Calculated properties

Crystal, Space group, Method, Result
tetragonal LaMnFeGe2, "I-4m2, #119", PET-OMat-S (machine-learned potential), heat of formation -0.48 eV/atom
YHfN2, R-3m, r2SCAN+SOC, heat of formation -1.98 eV/atom
orthorhombic SrLaPd6Au4, "Immm, #71", MACE-MPA-0 (machine-learned potential), lowest zone-center optical phonon frequency (negative if imaginary) -29.86 cm-1
tetragonal Co2PtPdSi2, "P4mm, #99", PET-OMat-S (machine-learned potential), elastic constant C44 52.19 GPa; Poisson's ratio (Hill) 0.349; vL (polycrystal) 5.220 km/s; transverse elastic wave velocity in the polycrystal 2.513 km/s; Debye temperature ΘD from the average sound velocity 358.9 K